DFT results

| Crystal | Symmetry | System | Functional | Computed bandgap [eV] | measured |
|---|---|---|---|---|---|
| ferruccite (sodium tetrafluoroborate) | Cmcm | -1% biaxial strain in the (001) plane | HSE06@PBE | 10.2 | - |
| rhombohedral Sn₂CSi | R3m | - | DFT (LDA) | 0.0 | - |
| tetragonal In₃PSb₂ | I-4m2 | +1.5% biaxial strain in the (001) plane, other dimensions held | DFT-PBEsol | 0.0 | - |
| GeSi5N8 | I-4 | +2% biaxial strain in the (001) plane | GFN1-xTB (tight binding) | 3.5 | - |
| triclinic Mg₄Sn₂SiGeN₈ | P1 | - | HSE06@PBE | 3.1 | - |
| trigonal PbGe₂SeTe₂ | P3m1 | - | HSE06@PBE | 0.8 | - |
| MgZnO2 | Pmn21 | - | DFT (LDA) | 1.9 | Mg0.5Zn0.5O (alloy): band gap = 4.5 eV (film, metastable solid solution) |
| willemite-II silicon nitride | I-43d | at 3 GPa | PBE0@PBE | 6.3 | Si3N4 (amorphous) at ambient pressure: band gap = 5.0 eV (stoichiometric) |